Computed values

free-standing (112)-oriented anatase TiO2 film (I41/amd, 8 cation layers thick), nothing adsorbed on either face
functional: one-shot HSE06 on r2SCAN+rVV10 orbitals and geometries
remark: not checked against measurements; these methods wrongly put other TiO2 phases below rutile
total energy referenced to the bulk rutile structure (space group P42/mnm): 104.8 meV per cation
bulk energy of the corresponding polymorph with respect to rutile (P42/mnm): -90.5 meV per cation